Computed values

Calculations on Sn5Si3 (P-43m) with DFT-PBEsol yield a density ρ of 4.904 g cm⁻³, a nearest-neighbor distance averaged over all atoms of 2.635 Å, a lattice parameter a of 6.122 Å and an average of the 4 shortest interatomic distances from the Sn site of 2.673 Å.

With DFT-PBEsol, we obtain for rhombohedral AgCu2Al (#160) (6 GPa) a DOS within ~0.2 eV of E_F of 0.263 states/eV per atom.

Calculations on rhombohedral InAlO3 (#161) (+2% uniaxial deformation along [1-100]) with PW91 yield a theoretical energy gap of 2.5 eV.

With WC, we obtain for cubic Cd2Mn2O7 (#227) a net magnetic moment μ of 0.4 μB/atom.

Calculations on cubic InPtAgGa (#216) (cell parameters taken from MgPtAgGa) with rev-vdW-DF2 yield a DOS within ~0.2 eV of E_F of 0.293 states/eV per atom and a Fermi velocity averaged over the Fermi surface of 7.476 10⁵ m/s.

Calculations on trigonal AgCuCl2 (#156) (2 GPa) with PBE+D4 yield a lowest zone-center optical phonon frequency (negative if imaginary) of 51.56 cm-1.

With DFT-PBE, we obtain for BaSrZr2O6 (Cm) (on the lattice of BaSrTi2O6) a theoretical energy gap of 3.5 eV.

Calculations on orthorhombic VTaSi2 (#47) (10 GPa) with revPBE yield a theoretical energy gap of 0.0 eV.

With MS2, we obtain for orthorhombic NbW2MoSe8 (#25) (-1.2% uniaxial deformation along [001]) (remark: doubtful: the average over energy may be far from the value at the Fermi level itself, and can even change the other way) a DOS within ~0.4 eV of E_F of 0.260 states/eV per atom.

Calculations on tetragonal NbNi2In (#123) with DFT-PBEsol yield a cell volume per atom of 15 Å3/atom.

Calculations on orthorhombic BaY2MnO5 (#71) with DFT-PBEsol yield a lattice parameter a of 3.755 Å, a b-axis length of 5.738 Å, a lattice constant c of 11.42 Å, a density ρ of 6.075 g cm⁻³, a nearest-neighbor distance averaged over all atoms of 2.206 Å and a minimum first-shell coordination distance d_min of Y of 2.219 Å.

With DFT-PBE, we obtain for hexagonal TaNb6N7 (#187) ((0001)-plane biaxial strain: +1.2%) a cell volume per atom of 11 Å3/atom.

With revPBE, we obtain for Ge2Bi2Te5 (Cm) a theoretical minimum vertical band gap of 0.375 eV.

With DFT-PBE, we obtain for Ti2TaWCo8 (R3m) (-1% biaxial strain in the (0001) plane) a DOS within ~0.4 eV of E_F of 1.505 states/eV per atom, a spin polarization near E_F of -8.53 %, a largest single-site spin moment (m_max) of 0.312 Bohr magnetons, an E_strain of 3.801 meV per atom and an average in-plane normal stress (+ tensile, − compressive) of -4.772 GPa.

Calculations on monoclinic AlIn2GaN4 (#8) (sheared by +2.25% between the [010] and [100] axes) with GFN1-xTB (tight binding) yield an E_strain of 0.741 meV per atom and a stress in shear of 0.717 GPa.

Calculations on monoclinic AgZn2GaO4 (#10) (+2.4% uniaxial deformation along [001]) with DFT-PBEsol yield a cell volume per atom of 11 Å3/atom.

Calculations on cubic NiTi2 (#225) with DFT-PBEsol yield a DOS within ~0.2 eV of E_F of 1.767 states/eV per atom.

With r2SCAN+D3(BJ), we obtain for BaSr2Ge3O9 (P4/mmm) (+3% biaxial strain in the (110) plane) a DOS within ~0.4 eV of E_F of 0.164 states/eV per atom.

With DFT (LDA), we obtain for orthorhombic YAgSTe (#25) ((001)-plane biaxial strain: -1%) a cell volume per atom of 24 Å3/atom.

With DFT-PBEsol, we obtain for simple cubic bismuth a single-crystal elastic constant C44 of 4.60 GPa and a ν_H of 0.351. In experiments on Bi (rhombohedral), the Poisson's ratio is 0.33 (polycrystal, derived from measured elastic moduli).

With SevenNet-0 (machine-learned potential), we obtain for rhombohedral Y3GaO6 (#146) a single-crystal elastic constant C44 of 60.13 GPa.

Calculations on orthorhombic TiWO5 (#38) (-1.6% uniaxial deformation along [010]) with DFT (LDA) yield a lattice parameter a of 3.745 Å, a b-axis length of 3.720 Å, a lattice constant c of 12.67 Å, a density ρ of 5.865 g cm⁻³, a nearest-neighbor distance averaged over all atoms of 1.867 Å and a minimum first-shell coordination distance d_min of W of 1.803 Å.

Calculations on orthorhombic TiW (#65) ((001)-plane biaxial strain: +1%) with revPBE yield a cell volume per atom of 17 Å3/atom.

Calculations on monoclinic PtNi3SiGe3 (#6) with optB86b-vdW yield a DOS within ~0.2 eV of E_F of 0.334 states/eV per atom.